Computed values

r²SCAN molecular dynamics predicts that the recoil ejection of Cl from the surface of hydroxylated monoclinic HfO2(001), with 7.6 bridging OH per nm², then modified (OH replaced by Cl: 0.9 per nm²) (individual trajectory of chlorine recoiling perpendicularly outward from the very top of the slab, initial kinetic energy 6.525 eV, 2 Cl–Hf bonds to the surface, 0 K, 1.06 nm² cell) has a potential energy change at 8.8 fs of 0.56 eV, a potential energy change at 17.8 fs of 1.40 eV, a potential energy change at 28.3 fs of 2.16 eV, a potential energy change at 38.8 fs of 2.67 eV, a potential energy change at 50.8 fs of 3.05 eV and a potential energy change at 62.8 fs of 3.35 eV. HSE06 predicts that Li on Al's site next to Zn on Al's site in wurtzite AlN [P63mc] (charge -1, spin 1, about Cs symmetry, nucleus: Al with 4 N at 1.87 to 1.91 Å, 1.91 Å from the atom with the most spin) (remark: the isotropic part lacks core polarization) has a ²⁷Al Fermi contact coupling A_iso of -12.2 MHz and a ²⁷Al dipolar hyperfine coupling b (A_∥ = a_iso + 2b) of 0.66 MHz. optB88-vdW//rev-vdW-DF2 gives surface-bound P atom on Si-terminated Mo5Si3(110) (remark: the same calculation in rev-vdW-DF2 missed its lab check) a ΔE_f [PH3(g)/H2(g) reference] of -1.30 eV. HSE06 gives the N(Ge)-O(i) associate in diamond-cubic Ge [Fd-3m, cubic] (at the measured lattice, charge 0, spin 1/2, about C1 symmetry, nucleus: O with 2 Ge at 1.77 to 1.80 Å, part of the defect, 3.48 Å from the atom with the most spin) (remark: rough, as it's sensitive to the k-mesh) a smallest-magnitude principal value of the ¹⁷O hyperfine tensor of -1.84 MHz, an intermediate-magnitude principal value of the ¹⁷O hyperfine tensor of -2.01 MHz, a largest-magnitude principal value of the ¹⁷O hyperfine tensor of -4.16 MHz and a core-polarization contribution to the ¹⁷O isotropic hyperfine coupling constant of 0.47 MHz.